crystal	symmetry	system	theory	result	experiment
claudetite (As2O3)	P2_1/c	holes	r²SCAN with spin–orbit coupling	Seebeck coefficient at 900 K and a carrier concentration of 1e+18 cm⁻³ 815 μV K⁻¹; Seebeck coefficient at 900 K and a carrier concentration of 1e+19 cm⁻³ 617 μV K⁻¹; Seebeck coefficient at 900 K and a carrier concentration of 1e+20 cm⁻³ 419 μV K⁻¹; Seebeck coefficient at 900 K and a carrier concentration of 1e+21 cm⁻³ 225 μV K⁻¹	-
SrBi2Ta2O9	Cmc2_1	-	r²SCAN+rVV10 and r²SCAN	main Raman peak position 324 cm-1; integrated intensity of the strongest Raman line as a percentage of the total 14; differential Raman cross section per unit volume of the strongest line 260 ×10⁻⁹ per cm per sr; Raman efficiency summed over all modes 1800 ×10⁻⁹ per cm per sr; average electronic contribution to the dielectric constant 4.52	electronic permittivity = 5.3